In1 Mg1 Rh4 Zn2 (P4/mmm, #123), Au_Mg center, 1/4 substitution
functional: DFT (r2SCAN)
mean density of states in a window of roughly ±0.4 eV centred on EF: 0.496 states/eV per atom

Ba3 Mg4 Zn4 (I-42m, #121), K_Ba center, 1/9 substitution
functional: DFT-PBEsol
mean density of states in a window of roughly ±0.4 eV centred on EF: 0.793 states/eV per atom